Computed values

Ge₂TeS, two-dimensional crystal by PBE => average nearest-neighbor distance 2.511 Å, distance between the outermost atomic planes 3.157 Å, a 5.945 Å, lattice parameter b 5.999 Å, S–neighbour distance averaged over the 3 closest atoms 2.457 Å, Te–neighbour distance averaged over the 3 closest atoms 2.889 Å
NiS, (001) film, about 14 Å thick, with Te for the outermost S by LDA => electronic density of states near the Fermi level (within about 0.2 eV) 0.700 states/eV per atom
WMoN (R3m) by PBEsol => electronic density of states near the Fermi level (within about 0.2 eV) 0.544 states/eV per atom, mean Fermi speed 4.070 10⁵ m/s
sulvanite Cu₃VS₄ (P-43m), Mo_V, 1 in 4 by MACE-MPA-0 (machine-learned potential) => substitution energy E_sub 1.41 eV
monoclinic HfZrTaS₆ (Cm), two-dimensional crystal, 2 layers by PBE+D3(BJ) => calculated band-gap energy 0.00 eV
brookite TiO2 (Pbca), (010) surface, 9.2 Å film by HSE06 => calculated direct band gap 4.187 eV; vs lab value: bulk TiO2 (brookite, Pbca): band gap 3.0 eV
InGa2P3 (Cmc21), (110) surface, 3.9 Å film by WC => ionisation energy 5.73 eV
cubic Sc₃Al (Pm-3m), (111) slab, 12.6 Å film by LDA => electronic density of states near the Fermi level (within about 0.2 eV) 1.552 states/eV per atom
orthorhombic HfZrN (Cmmm), (100) slab, 3.7 Å film by AM05 (remark: doubtful: it includes the strain energy of another functional's geometry) => E_surf 2.41 J m⁻²
monoclinic Pd₂GeSi (P2₁), (100) slab, 14.8 Å film by PBEsol => E_vac − EF 4.64 eV
rhombohedral TlIn (R-3m), (10-10) slab, 6.0 Å film by PBE => E_vac − EF 3.92 eV
HfGeSi4N8 (Pm) by PET-MAD-S 1.6+D3(BJ) (machine-learned potential) => cell volume per atom 11.6 A^3/atom